DFT results

- gas-phase reaction VCl4 + H2O → VCl3(OH) + HCl: r2SCAN-D4//PBE0-D3(BJ) (remark: not checked against measurements) ΔH(298 K) of reaction 9.1 kJ mol⁻¹
- gas-phase reaction vtms → Si(CH3)3 + CH2CH, vtms: vinyltrimethylsilane, SiC5H12: PBE0-D3(BJ) (remark: not checked against measurements) enthalpy change for the reaction at 298 K 402.3 kJ mol⁻¹, reaction entropy ΔS at T = 298 K and p = 1 bar 176 J/(mol K)
- gas-phase reaction Al(acac)Cl2 → Al(CH3C(O)CHC(CH2)O)Cl2 + H, acac: acetylacetonate: optB88-vdW//PBE0-D3(BJ) (remark: not checked against measurements) enthalpy change for the reaction at 298 K 376.3 kJ mol⁻¹
- bimolecular gas-phase exchange RuCl2(CO)3 + Si2H6 → RuHCl(CO)3 + SiH3SiH2Cl: PBE0-D3(BJ)//ωB97X-D3(BJ) (remark: not checked against measurements) molar reaction enthalpy Δ<sub>r</sub>H at T = 298 K -68.5 kJ mol⁻¹
- the gas-phase reaction Mo(MeCp)(CO)2(NO) + Si(OH)4 → Mo(OSi(OH)3)(CO)2(NO) + MeCpH, second reactant: a molecular model of a silanol, in a model with no Si-H; surface modeled: silica; MeCpH: 1-methylcyclopentadiene: ωB97M-V//ωB97X-D3(BJ) (remark: not checked against measurements; the new group bends back onto the metal, which a surface may not allow) molar reaction enthalpy Δ<sub>r</sub>H at T = 298 K 112.8 kJ mol⁻¹, reaction free energy ΔG at 100 °C and 1 bar 109.9 kJ mol⁻¹, reaction free energy ΔG at 200 °C and 1 bar 109.6 kJ mol⁻¹, reaction free energy ΔG at 300 °C and 1 bar 109.4 kJ mol⁻¹, reaction free energy ΔG at 400 °C and 1 bar 109.3 kJ mol⁻¹
- gas-phase reaction CH3NHCCH → CH3NCCH + H: ωB97M(2)//PBE0-D3(BJ) (remark: not checked against measurements) enthalpy change for the reaction at 298 K 353.9 kJ mol⁻¹
- gas-phase ligand exchange Cu(iPr-amd) + AlCl3 → CuCl + Al(iPr-amd)Cl2, iPr-amd: N,N'-diisopropylacetamidinate: ωB97M-V//ωB97X-D3(BJ) (remark: not checked against measurements) molar reaction enthalpy Δ<sub>r</sub>H at T = 298 K -149.7 kJ mol⁻¹, reaction free energy ΔG at 100 °C and 1 bar -142.0 kJ mol⁻¹, reaction free energy ΔG at 200 °C and 1 bar -139.3 kJ mol⁻¹, reaction free energy ΔG at 300 °C and 1 bar -136.5 kJ mol⁻¹, reaction free energy ΔG at 400 °C and 1 bar -133.6 kJ mol⁻¹
- exchange reaction Hf(CH<sub>3</sub>O)<sub>4</sub>(g) + BH<sub>3</sub>(g) → HfH(CH<sub>3</sub>O)<sub>3</sub>(g) + BH<sub>2</sub>OCH<sub>3</sub>(g): ωB97M-V//ωB97X-D3(BJ) (remark: not checked against measurements) molar reaction enthalpy Δ<sub>r</sub>H at T = 298 K 1.1 kJ mol⁻¹, reaction free energy ΔG at 100 °C and 1 bar -6.9 kJ mol⁻¹, reaction free energy ΔG at 200 °C and 1 bar -10.5 kJ mol⁻¹, reaction free energy ΔG at 300 °C and 1 bar -14.2 kJ mol⁻¹, reaction free energy ΔG at 400 °C and 1 bar -18.2 kJ mol⁻¹